Simulation summary

compound  case  theory  remark  mean reaction energy per adsorbate for forming the adlayer from CH4(g) and H2(g), at 7.1 nm⁻² [eV]
CH3CH(CH2)CH3/θ-CuAl2(101) (Al/Cu-terminated)  1.41 nm² cell  rev-vdW-DF2  not checked against measurements; at best metastable in rev-vdW-DF2; may be far too high, as forms that rebuild the surface were set aside  4.06